DFT results

r2SCAN meta-GGA predicts that substitutional B at the C site near the interface between SiO2 and the polar faces of 4H-SiC (in the 4H-SiC, 1.3 Å away from interface 1 with SiO2, Si face (0001)) (remark: one site in one model; one charge is only metastable; includes a wider rearrangement of the stack; the same calculation in HSE06 missed its lab check) has an ε(+1/0) − E_VBM, 4H-SiC of -1.42 eV.